formula	system	theory	remark	result
amorphous form of InGaZnO4	O atom (bonded to 3 In and 1 Ga; 3.43 Å from the defect) at interstitial H (charge -1; as a hydroxyl; nearest metals Ga at 2.2 Å, Ga at 2.5 Å, Ga at 2.7 Å, Zn at 2.8 Å and In at 3.0 Å)	r²SCAN	such values missed their lab check; a learned potential made the glass; metals trap two of the electrons, and in HSE06 such forms are almost never as stable as charge +1; includes a lasting rearrangement of the glass	quadrupole coupling C_Q of ¹⁷O -2.55 MHz; field-gradient asymmetry η 0.51
amorphous oxide with a metal composition of In:Ga:Zn = 1:3:6	O atom (bonded to 1 Ga and 3 Zn at 1.89 to 2.13 Å), sample 2, generated by quenching, no defect introduced	HSE06 on r2SCAN geometries	such values missed their lab check; a learned potential made the glass	quadrupole coupling C_Q of ¹⁷O 2.22 MHz
amorphous oxide with a metal composition of In:Ga:Zn = 5:1:6	O atom (bonded to 1 In, 2 Ga and 1 Zn; 2.88 Å from the defect) at an O vacancy holding one H (charge -1; as H on metal; the missing O was bonded to 1 In, 1 Ga and 1 Zn; nearest metals Ga at 1.8 Å, Zn at 2.1 Å, In at 2.7 Å, In at 3.0 Å and Zn at 3.0 Å)	r²SCAN	such values missed their lab check; a learned potential made the glass; it may ionize in a larger cell; metals trap two of the electrons, and in HSE06 such forms are almost never as stable as charge +1; includes a lasting rearrangement of the glass	quadrupole coupling C_Q of ¹⁷O 2.87 MHz; field-gradient asymmetry η 0.43
amorphous indium-zinc oxide (1:1 In:Zn)	O atom (bonded to 4 In; 2.27 Å from the defect) at interstitial H (charge -1; as a hydroxyl; nearest metals Zn at 2.2 Å, Zn at 2.4 Å, In at 2.6 Å, In at 2.6 Å and In at 2.7 Å)	LAK on r2SCAN geometries	such values missed their lab check; a learned potential made the glass; metals trap two of the electrons, and in HSE06 such forms are almost never as stable as charge +1; includes a lasting rearrangement of the glass	quadrupole coupling C_Q of ¹⁷O -2.04 MHz
amorphous indium-gallium oxide (1:1 In:Ga)	O atom (bonded to 2 In and 1 Ga at 1.85 to 2.12 Å), sample 3, generated by quenching, no defect introduced	HSE06 on r2SCAN geometries	such values missed their lab check; a learned potential made the glass	quadrupole coupling C_Q of ¹⁷O 6.35 MHz
amorphous In-Ga-Zn oxide (In:Ga:Zn = 4:2:3)	O atom (bonded to 2 In and 1 Ga at 1.84 to 2.13 Å), defect-free, quenched sample 2	LAK on r2SCAN geometries	such values missed their lab check; a learned potential made the glass	quadrupole coupling C_Q of ¹⁷O 4.41 MHz
amorphous Ga-Zn oxide (Ga:Zn = 5:1)	O atom (bonded to 3 Ga; 2.90 Å from the defect) at interstitial H (charge +1; as a hydroxyl; nearest metals Ga at 2.5 Å, Zn at 2.6 Å, Ga at 2.8 Å, Ga at 3.4 Å and Zn at 3.5 Å)	LAK on r2SCAN geometries	such values missed their lab check; a learned potential made the glass; includes a lasting rearrangement of the glass	quadrupole coupling C_Q of ¹⁷O 6.05 MHz
amorphous oxide with a metal composition of In:Ga:Zn = 3:2:1	O atom (bonded to 2 In and 1 Ga; 3.19 Å from the defect) at an O vacancy holding one H (charge +1; as H on metal; the missing O was bonded to 3 In and 1 Ga; nearest metals In at 1.9 Å, In at 2.2 Å, In at 2.6 Å, Ga at 2.7 Å and In at 3.8 Å)	HSE06 on r2SCAN geometries	such values missed their lab check; a learned potential made the glass	quadrupole coupling C_Q of ¹⁷O 5.64 MHz
amorphous In-Ga-Zn oxide (In:Ga:Zn = 2:2:1)	O atom (bonded to 1 In and 2 Ga; 3.43 Å from the defect) at interstitial H (charge -1; as H on metal; nearest metals In at 1.8 Å, In at 1.9 Å, Ga at 2.7 Å, Ga at 3.2 Å and In at 3.4 Å)	HSE06 on r2SCAN geometries	such values missed their lab check; a learned potential made the glass; usually not the lowest form at this charge	quadrupole coupling C_Q of ¹⁷O 5.39 MHz
amorphous indium-gallium oxide (3:1 In:Ga)	O atom (bonded to 1 In and 2 Ga; 3.87 Å from the defect) at an O vacancy holding one H (charge -1; as H on metal; the missing O was bonded to 3 In and 1 Ga; nearest metals Ga at 1.3 Å, In at 1.7 Å, In at 2.6 Å, In at 2.6 Å and In at 3.7 Å)	LAK on r2SCAN geometries	such values missed their lab check; a learned potential made the glass; metals trap two of the electrons, and in HSE06 such forms are almost never as stable as charge +1	quadrupole coupling C_Q of ¹⁷O 5.41 MHz
amorphous In-Ga-Zn oxide (In:Ga:Zn = 4:1:1)	O atom (bonded to 3 In and 1 Zn; 3.34 Å from the defect) at an O vacancy holding one H (charge +1; as H on metal; the missing O was bonded to 3 In and 1 Ga; nearest metals In at 2.2 Å, In at 2.3 Å, Zn at 2.8 Å, In at 2.8 Å and Ga at 3.3 Å)	HSE06 on r2SCAN geometries	such values missed their lab check; a learned potential made the glass; the sign means little, as η is near 1	quadrupole coupling C_Q of ¹⁷O -1.89 MHz
amorphous In-Ga-Zn oxide (In:Ga:Zn = 5:1:3)	O atom (bonded to 2 In, 1 Ga and 1 Zn; to 3 In and 1 Zn without the defect; 3.33 Å from the defect) at interstitial H (charge -1; as a hydroxyl; nearest metals Zn at 2.4 Å, Ga at 2.5 Å, In at 2.6 Å, In at 2.7 Å and In at 2.8 Å)	LAK on r2SCAN geometries	such values missed their lab check; a learned potential made the glass; metals trap two of the electrons, and in HSE06 such forms are almost never as stable as charge +1	quadrupole coupling C_Q of ¹⁷O -2.25 MHz